trigonal scandium indium aluminum nitride ScInAlN3 (P3m1), neutral aluminum vacancy defect (Vac_Al), cell size N_atoms = 24 by r2SCAN (remark: doubtful: the moment doesn't fit the electron count, so bands are partly filled on this k-mesh) → calculated widest gap near the Fermi level 1.549 eV, calculated gap between filled and empty levels 0.000 eV
monoclinic ordered W0.5Mo0.5 (C2/m), vanadium substitutional on tungsten (next to 4 Mo and 4 W), on 1 of 12 sublattice sites by SevenNet-l3i5 (machine-learned potential) → substitution energy -0.17 eV
orthorhombic titanium vanadium oxide TiVO4 (Cmmm) by PBEsol → lattice constant a 6.441 Å, lattice constant b 6.502 Å, lattice constant c 2.877 Å, density 4.488 g/cm³, mean distance to the nearest neighbour 1.920 Å, mean distance from Ti to its 6 nearest neighbours 1.951 Å
orthorhombic manganese vanadium oxide MnVO4 (Cmmm), (100) surface, 9.4 Å thick film by PBEsol → net magnetic moment 0.61 μB per atom
orthorhombic CuRuBC (Amm2), (010) surface, 3.5 Å thick film by MACE-MPA-0 (machine-learned potential) → surface energy 1.38 J/m²
tetragonal ordered Sc0.6In0.2Al0.2N (I4mm), (110) surface, 6.7 Å thick film by PET-OMat-S (machine-learned potential) → surface energy 0.91 J/m²
zinc-blende AlP, (110) surface, 5.8 Å thick film by HSE06@PBE → electron affinity 4.99 eV
Ga3P2As (P3m1), (11-20) surface, 5.9 Å film by vdW-DF-cx → ionization potential 5.20 eV
cubic gadolinium nitride GdN (Fm-3m), (001) surface, 4.9 Å thick film by PBEsol → work function 2.35 eV
Ge2PBr, two-dimensional crystal by PBE → ionization potential 5.50 eV
hexagonal InTi4C2Sb (P-6m2) by r2SCAN → density of states within about 0.4 eV of the Fermi level 0.488 states/eV per atom
orthorhombic manganese gallium boride Mn2GaB (Pmn21), (010) surface, 12.9 Å thick film by PBEsol → net magnetic moment 1.00 μB per atom
molybdenum sulfide MoS2, rhenium substitutional on molybdenum (Re_Mo) in a sheet, on 1 of 12 sublattice sites by RPBE → work function 4.07 eV
tetragonal calcium cobalt phosphide CaCo2P2 (I4/mmm), (100) surface, 7.6 Å thick film by LDA → surface energy 1.67 J/m²
GaAlAs2 (P-4m2), Si substituting for Al, under +2% of biaxial strain in the (001) plane, 1 in 8 by PBE+D3 (remark: doubtful: it includes the strain energy of another functional's geometry) → substitution energy 1.71 eV
monoclinic iridium platinum nickel silicide IrPt2Ni5Si8 (Pm), neutral antisite platinum on the nickel sublattice (Pt_Ni) (site 4 of 5), cell size N_atoms = 32 by LDA → density of states within about 0.4 eV of the Fermi level 0.252 states/eV per atom
rhombohedral ordered In0.5Ga0.5S (R3m), two-dimensional crystal, 4 monolayers by r2SCAN+D4 (remark: doubtful) → electron affinity 5.31 eV
cubic lanthanum carbide La2C3 (I-43d), neutral carbon self-interstitial (C_i), 40-atom simulation cell, La-rich chemical potentials by PBE+D3(BJ) (remark: doubtful: it includes the strain energy of another functional's geometry) → formation energy 3.23 eV
Na3Bi intermetallic, (110)-oriented film, t ≈ 13 Å, outermost Na atoms replaced with Au by HSE06 (remark: doubtful) → work function 3.91 eV
rhombohedral ordered Ga0.5In0.5As0.5Sb0.5 (R3m), (11-20) surface, 6.6 Å thick film by PBE → ionization potential 4.78 eV
rhombohedral bismuth aluminum oxide Bi3AlO6 (R3), tin substitutional on bismuth (Sn_Bi) (site 3 of 3), on 1 of 9 sublattice sites by revPBE (remark: doubtful: it includes the strain energy of another functional's geometry) → substitution energy 0.67 eV
monoclinic AgAu4In5 intermetallic (Pm) by PET-MAD-S 1.6 (machine-learned potential) → bulk modulus 57 GPa
monoclinic SbGaSe2Te (Cm), two-dimensional crystal, 2 monolayers by LDA → density of states within about 0.2 eV of the Fermi level 0.128 states/eV per atom
triclinic BiSbSeTe2 (P1), germanium substitutional on bismuth (Ge_Bi) (next to 1 Se and 5 Te), on 1 of 6 sublattice sites by PBE+D3(BJ) → lattice constant a 4.205 Å, lattice constant b 7.285 Å, lattice constant c 10.22 Å, mean distance from the doped site to its 6 nearest neighbours 2.961 Å, change in volume per atom -2.280 %